First-principles data

With PET-OMat-S (machine-learned potential), we obtain for cubic CsSnBr3 (Pm-3m) (uniaxially strained by +2% along [110], zero transverse strain) (remark: without LO-TO splitting) a highest phonon wavenumber at q = 0 (without LO–TO splitting) of 55 cm^-1.
With PET-OMat-S (machine-learned potential), we obtain for Hg2SSe (Cm) (remark: without LO-TO splitting) a highest phonon wavenumber at q = 0 (without LO–TO splitting) of 237 cm^-1.
Calculations on BaPbHf2O6 (Pmm2) with MACE-MPA-0+D3(BJ) (machine-learned potential) (remark: without LO-TO splitting) yield a highest phonon wavenumber at q = 0 (without LO–TO splitting) of 730 cm^-1.
Calculations on Mg2SnTiO6 (P4/mmm) with rigid-ion Morse (force field) (remark: without LO-TO splitting) yield a highest phonon wavenumber at q = 0 (without LO–TO splitting) of 867 cm^-1.
With MACE-MPA-0 (machine-learned potential), we obtain for ScSi2TaO8 (I-4) (remark: without LO-TO splitting) a highest phonon wavenumber at q = 0 (without LO–TO splitting) of 843 cm^-1.
With DFT (PBE), we obtain for HfTiZr2O8 (I-42m) (+1.5% (110) biaxial strain, out-of-plane dimension fixed) (remark: without LO-TO splitting) a highest phonon wavenumber at q = 0 (without LO–TO splitting) of 711 cm^-1.
With DFT (PBE), we obtain for Cd2Mg2S3Te (P3m1) (remark: without LO-TO splitting) a highest phonon wavenumber at q = 0 (without LO–TO splitting) of 350 cm^-1.
Calculations on Re2S3Se (P3m1) with PBE+D3(BJ) (remark: without LO-TO splitting) yield a highest phonon wavenumber at q = 0 (without LO–TO splitting) of 371 cm^-1.
With DFT (PBE), we obtain for WC-type WN (-1% isotropic strain within the (11-20) plane) (remark: without LO-TO splitting) a highest phonon wavenumber at q = 0 (without LO–TO splitting) of 482 cm^-1.
Calculations on GaSb2 (Pa-3) with r2SCAN meta-GGA (remark: without LO-TO splitting) yield a highest phonon wavenumber at q = 0 (without LO–TO splitting) of 154 cm^-1.
Calculations on NiSi2 (Fm-3m) (under uniaxial strain of -1.5% in the [001] direction) with DFT-LDA (remark: without LO-TO splitting) yield a highest phonon wavenumber at q = 0 (without LO–TO splitting) of 354 cm^-1.
With SevenNet-0 (machine-learned potential), we obtain for ScRuZn2 (Fm-3m) (remark: without LO-TO splitting) a highest phonon wavenumber at q = 0 (without LO–TO splitting) of 196 cm^-1.
Calculations on GaAlAsSb (P3m1) (+2% isotropic strain within the (0001) plane) with DFT (PBEsol) (remark: without LO-TO splitting) yield a highest phonon wavenumber at q = 0 (without LO–TO splitting) of 308 cm^-1.
Calculations on Ge2SeTe (P4/mmm) (at 2 GPa) with DFT (PBEsol) (remark: without LO-TO splitting) yield a highest phonon wavenumber at q = 0 (without LO–TO splitting) of 119 cm^-1.
With MACE-MPA-0 (machine-learned potential), we obtain for RhPd (P4/mmm) (remark: without LO-TO splitting) a highest phonon wavenumber at q = 0 (without LO–TO splitting) of 189 cm^-1.
With MACE-MPA-0 (machine-learned potential), we obtain for SrPbZrTiO6 (Pmm2) (remark: without LO-TO splitting) a highest phonon wavenumber at q = 0 (without LO–TO splitting) of 736 cm^-1.